DFT results

When the (010) face of La2InO (lanthanum indium oxide) (space group Cmcm, no. 63) is calculated with r2SCAN, the E_surf is 0.69 J m⁻².
When the (001) face of intermetallic LiSrIn4 (space group Immm, no. 71) is calculated with r2SCAN, the E_surf is 0.73 J m⁻².
We ran r²SCAN+rVV10 on the (211) face of intermetallic PdInSn2 (space group P4/mmm, no. 123) and found that its E_surf is 0.12 J m⁻².
We ran r2SCAN on the (013) face of intermetallic TcNi2 (space group Immm, no. 71) (non-spin-polarized) and found that its E_surf is 2.64 J m⁻².
When the (51-1) surface of Fe8Al2Ge (space group C2/m) is calculated with r2SCAN, the E_surf is 1.98 J m⁻².
When the (11-21) face of NbMnGe (niobium manganese germanide) (space group P-62m, no. 189) is calculated with r2SCAN, the E_surf is 1.82 J m⁻².
When the (010) face of intermetallic Fe2Ir (space group Cmcm, no. 63) is calculated with r2SCAN, the E_surf is 2.18 J m⁻².
When the (10-2) face of BaIn2P2 (barium indium phosphide) (space group P21/m, no. 11) is calculated with r2SCAN, the E_surf is 0.60 J m⁻².
We ran r²SCAN+rVV10 on the (101) face of BaMgTe2 (barium magnesium telluride) (space group Pnma, no. 62) and found that its E_surf is 0.41 J m⁻².
When the (201) surface of Nb2VC3 (space group C2/m) is calculated with r2SCAN, the E_surf is 1.73 J m⁻².
We ran PBEsol on the (001) surface of Nd2Rh3Al9 (space group Cmcm) and found that its E_surf is 1.68 J m⁻².
When the (11-20) face of intermetallic HgBi2 (space group P-3m1, no. 164) is calculated with r2SCAN, the E_surf is 0.27 J m⁻².
We ran r2SCAN on the (101) face of MgSnO3 (magnesium metastannate) (space group Pnma, no. 62) and found that its E_surf is 1.63 J m⁻².
When the (104) face of NdFe2Ge2 (neodymium iron germanide) (space group I4/mmm, no. 139) is calculated with r2SCAN, the E_surf is 1.30 J m⁻².
When the (101) face of BaCu2As4 (barium copper arsenide) (space group Fddd, no. 70) is calculated with r2SCAN, the E_surf is 0.47 J m⁻².
When the (10-11) surface of SmMo6S8 (space group R-3) is calculated with r2SCAN (remark: perhaps lowered by a distortion), the E_surf is 0.70 J m⁻².